Calculated properties

Formula & Case & Functional & Remark & Result \\
\hline
Zr$_{2}$Al$_{2}$O$_{7}$ with an amorphous structure & reaction Zr-O + HCl → Zr-Cl + H-O of one molecule with one Zr-O bond, for one 2.17 Å bond chosen as representative, with 8 O around the Zr under attack and 1 Al plus 2 Zr around the leaving O, at 97° and 112° to the bond & PBE0-D3(BJ) on r2SCAN+rVV10 geometries & a learned potential made the glass & calculated electronic gap of the cell at k = 0 before the gas molecule enters 6.10 eV \\
MgO (magnesia) & Li-for-Mg substitution neighboring a Li-for-Mg substitution (Li$_{\mathrm{Mg}}$–Li$_{\mathrm{Mg}}$), charge -1, spin 1/2, about C2v symmetry, nucleus: O with 6 Mg at 2.10 to 2.17 Å, 2.78 Å from the atom with the most spin & r2SCAN on HSE06 geometries & HSE06, which gave the structure, may spread the hole too far; in a test radical the isotropic part was over 25% off the all-electron value & ¹⁷O Fermi contact term -16.4 MHz; uniaxial hyperfine constant b of the oxygen-17 nucleus (A∥ = a + 2b) -18.2 MHz \\
polar orthorhombic (Pca21) HfO2 with Sc on 6.25% of the cation sites and compensating vacancies on 1.56% of the O sites & (001) film at 0% biaxial strain, one quasi-random Hf30Sc2O63 cell, uniform polarization reversal with oxygen crossing the cation planes, through Pbcm & LDA & not checked against measurements & ferroelectric switching barrier 164.8 meV per formula unit; relative energy of the reversed state (initial state = 0, dopants not redistributed) 1.7 meV per formula unit; c-axis spontaneous polarization, half the polarization change on switching 67.0 μC cm⁻² \\
GaN (gallium(III) nitride) & interstitial F atom neighboring a Li-for-Ga substitution (F$_{\mathrm{i}}$–Li$_{\mathrm{Ga}}$), charge -2, spin 1/2, about Cs symmetry, nucleus: Ga with 4 N at 1.93 to 1.98 Å, 1.93 Å from the atom with the most spin, mean of 2 alike & PBEsol on HSE06 geometries & - & ⁶⁹Ga quadrupole coupling constant 18.5 MHz; net spin within the atom's Voronoi cell -0.005 electrons \\